First-principles data

In5PSb4 in I-4, at 3 GPa by r²SCAN => mean atomic volume 31.3 Å^3/atom
monoclinic CrTi2Te4 in #12, parallel (FM) spin order by PBEsol => maximum site-projected spin moment 2.878 Bohr magnetons, DOS near E_F (about ±0.4 eV) 0.724 states/eV per atom, spin polarization near E_F 13.16 %
BaSrNi2Zn2Ge4 in C222, at 8 GPa by r²SCAN+SOC => calculated band gap E_g 0.00 eV
trigonal ordered V3Te0.5Se0.5 in #143 by PET-OMAD-S (machine-learned potential) => mean atomic volume 13.5 Å^3/atom
tetragonal Mg2SnTe4 in #121 by SevenNet-l3i5+D3(BJ) (machine-learned potential) (remark: doubtful: it relaxed to a cell whose proportions differ from the given one's by over 8%) => K_0 17 GPa
monoclinic Co2Pt2NiAl in #12 by PBEsol => DOS near E_F (about ±0.2 eV) 1.083 states/eV per atom, spin polarization near E_F -57.39 %, maximum site-projected spin moment 1.509 Bohr magnetons
orthorhombic Zr2Co3NiSi4 in #21 by WC (remark: doubtful: the smearing may have much effect on the result) => maximum site-projected spin moment 0.000 Bohr magnetons
hexagonal NbIr2 in #191 by r²SCAN => mean atomic volume 15.5 Å^3/atom
hexagonal Ti6RuTeSe in #174 by r²SCAN => DOS near E_F (about ±0.2 eV) 0.942 states/eV per atom
monoclinic Cu4AgSn in #5 by HSE12s => calculated band gap E_g 0.00 eV
hexagonal V5Ge in #189 by r²SCAN+rVV10 => ΔH_f -0.01 eV atom⁻¹
orthorhombic PtNO2F6 in #65 by rev-vdW-DF2 => reflectance at 589 nm 17.92 %, optical constant n at 589 nm 2.037, extinction coefficient κ (λ = 589 nm) 0.839, optical constant n at 193 nm 2.842, extinction coefficient κ (λ = 193 nm) 1.341
monoclinic VSn2S3Te2Se in #8, lattice parameters set to TaSn2S3Te2Se values by PBEsol+DMFT => max. long-lived d moment (PM state) 1.359 Bohr magnetons, maximum equal-time d-shell moment 2.101 Bohr magnetons, quasiparticle mass renormalisation 2.278
cubic ordered Ba0.5Sr0.5Zr0.5Ti0.5O3 in #216 by PBEsol => mean atomic volume 13.2 Å^3/atom
orthorhombic Ag3CuRu2 in #38 by SevenNet-l3i5 (machine-learned potential) => arithmetic mean of the Voigt and Reuss shear moduli 25.05 GPa, E_Hill 70.99 GPa, ν_H 0.417, aggregate compressional wave velocity V_P 4.098 km s⁻¹, shear sound speed (polycrystalline) 1.547 km s⁻¹, θ_D from the mean sound velocity 209.2 K
HfPt2S2Se4 in P3m1 by LDA => calculated smallest direct gap 0.838 eV
rhombohedral MoSbF6 in #148 by r²SCAN => a-axis length 5.297 Å, c 15.26 Å, density 4.456 g/cm3, mean nearest-neighbour (NN) spacing 2.078 Å
Ga2Al2BAs5 in P1, P1 order with 53% unlike pairs by MACE-MPA-0+D3(BJ) (machine-learned potential) => energy difference ΔE with respect to the Cm arrangement having 58% dissimilar-atom pairs -0.300 meV per atom
Co3Ir2Si5 in C2/m, -1.6% uniaxial strain along [100] by r²SCAN => DOS near E_F (about ±0.2 eV) 0.466 states/eV per atom, E_strained − E_unstrained 1.741 meV per atom, σ_uniaxial (tensile > 0) -2.841 GPa
monoclinic Ca2MoO5 in #5, (001) in-plane biaxial strain of -2.25% by r²SCAN => calculated smallest direct gap 3.418 eV
orthorhombic Lu2IrCrO8 in #65 by PBEsol => mean atomic volume 11.9 Å^3/atom
orthorhombic TaW3Se8 in #25, (010) in-plane biaxial strain of -0.8% by r²SCAN+D3(BJ) => E_strained − E_unstrained 1.958 meV per atom, ⟨σ_∥⟩ (tension positive) -1.902 GPa
tetragonal Ge2SiN4 in #122, under uniaxial strain of -1% in the [001] direction by PBEsol => median photon energy of the optical transitions 8.457 eV, E_strained − E_unstrained 0.652 meV per atom, σ_uniaxial (tensile > 0) -1.857 GPa
tetragonal BiPO4 in #88 by r²SCAN => hole effective mass m_h* harmonically averaged over directions 1.022 mₑ
monoclinic YIrAgAl5 in #12, under uniaxial strain of -2% in the [010] direction by HSE06 => mean atomic volume 18.1 Å^3/atom
rhombohedral Ta2VFe3 in #166 by PBEsol (remark: doubtful) => magnetocrystalline anisotropy energy (MAE, easy axis positive) 0.195 meV per atom, K_MCA (> 0 for an easy axis) 2.424 MJ/m³
cubic ZrCu4Ga in #216 by PBEsol => ΔH_f -0.16 eV atom⁻¹
tetragonal NiFe in #131, relaxed from Pmmm by LDA (remark: doubtful: it includes the strain energy of another functional's geometry) => ΔH_f 0.03 eV atom⁻¹
tetragonal Ta3TiO8 in #121 by HISS (remark: doubtful) => calculated band gap E_g 1.82 eV
tetragonal Pt3Ni in #123, uniaxially strained by +1.6% along [001], zero transverse strain by PBEsol+DMFT => calculated band gap E_g 0.00 eV
tetragonal Tl2CdSiS4 in #121, lattice parameters set to Tl2CdGeS4 values by PBEsol => m_e* 0.39 mₑ
CSe2 in P42/mnm by r²SCAN+D3(BJ) => elastic constant C11 6.73 GPa, elastic constant C12 3.12 GPa, elastic constant C13 6.20 GPa, elastic constant C33 6.72 GPa, elastic constant C44 3.80 GPa